KNa2BN2 [I4/mmm] by DFT-r2SCAN => density 2.26 g/cc, formation energy with respect to competing phases -36 meV per atom, atomization energy per atom 3.78 eV atom⁻¹
erlichmanite (osmium disulfide) by DFT-r2SCAN => density 9.42 g/cc, formation energy with respect to competing phases -496 meV per atom, atomization energy per atom 5.17 eV atom⁻¹; vs lab value: density 9.47 g/cm³ (cubic), cohesive energy 5.11 eV per atom (heats of formation)
Mg3Co4Ge4 [I-43m] by DFT-r2SCAN => density 5.75 g/cc, atomization energy per atom 3.72 eV atom⁻¹, density of states at the Fermi level 0.433 per eV per atom
stannite-type Cu2HgGeS4 by r2SCAN+rVV10 => density 5.59 g/cc, formation energy with respect to competing phases -1 meV per atom, atomization energy per atom 3.55 eV atom⁻¹; vs lab value: density 5.5339 g/cm³ (tetragonal, low-temperature modification, X-ray density)